First-principles data

At the r2SCAN+D3(BJ) level, Li2NbF6 (P-31m) shows a DOS near E_F (about ±0.2 eV) of 1.465 states/eV per atom. According to HSE12s, CrMoAs2 (Pmc21) (at 8 GPa) has a DOS near E_F (about ±0.2 eV) of 0.378 states/eV per atom.